With r2SCAN meta-GGA, we obtain for Ca<sub>2</sub>PtGa<sub>12</sub> in P4/mmm, tetragonal a platinum 5d occupation number per atom of 8.9, an E<sub>F</sub>-referenced center of mass of the occupied Pt 5d partial DOS of -4.17 eV, a gallium 4s occupation number per atom of 1.1, an E<sub>F</sub>-referenced center of mass of the occupied Ga 4s partial DOS of -6.77 eV, a gallium 4p occupation number per atom of 2.2 and an E<sub>F</sub>-referenced center of mass of the occupied Ga 4p partial DOS of -3.64 eV.
With r²SCAN+rVV10, we obtain for C4H14I6N2Pb in P21/c a lead 6p occupation number per atom of 1.6, an occupied Pb 6p band center relative to the valence band maximum of -3.15 eV, a carbon 2p occupation number per atom of 3.0, an occupied C 2p band center relative to the valence band maximum of -5.72 eV, an iodine 5p occupation number per atom of 5.3 and an occupied I 5p band center relative to the valence band maximum of -1.37 eV.
With r2SCAN meta-GGA, we obtain for PrPtGa in Pnma, orthorhombic a praseodymium 5d occupation number per atom of 2.2, an E<sub>F</sub>-referenced center of mass of the occupied Pr 5d partial DOS of -2.67 eV, a platinum 5d occupation number per atom of 8.9, an E<sub>F</sub>-referenced center of mass of the occupied Pt 5d partial DOS of -3.50 eV, a gallium 4s occupation number per atom of 1.2 and an E<sub>F</sub>-referenced center of mass of the occupied Ga 4s partial DOS of -6.58 eV.
With r2SCAN meta-GGA, we obtain for YSn<sub>3</sub> in Amm2, orthorhombic an yttrium 4d occupation number per atom of 2.2, an E<sub>F</sub>-referenced center of mass of the occupied Y 4d partial DOS of -2.21 eV, a tin 5s occupation number per atom of 1.5, an E<sub>F</sub>-referenced center of mass of the occupied Sn 5s partial DOS of -7.03 eV, a tin 5p occupation number per atom of 2.5 and an E<sub>F</sub>-referenced center of mass of the occupied Sn 5p partial DOS of -2.77 eV.